First-principles data

We ran PBEsol ΔSCF on r²SCAN geometries on a Hf atom (bonded to 4 O at 1.91 to 2.59 Å and 1 N at 2.03 Å; 1.9 Å from the defect's centre; 3.4 Å into the amorphous HfO2 from the electrode's outer plane) at an O vacancy (2.2 Å into the amorphous HfO2 from the electrode's outer plane) in a stack of amorphous HfO2 between TiN(001) electrodes (remark: atoms' shifts narrowly missed their lab check; one small model of the interface; the stack has a lower, rebuilt form; includes a wider rearrangement of the stack; atoms move off their sites; a final state screened by an electron from the metal, up to 1 eV under the poorly screened one; the oxide's binding energies are probably too high) and found that its Hf 4f binding energy relative to gas-phase HfF4 (solid referenced to the Fermi level, gas to the vacuum level) is -8.52 eV.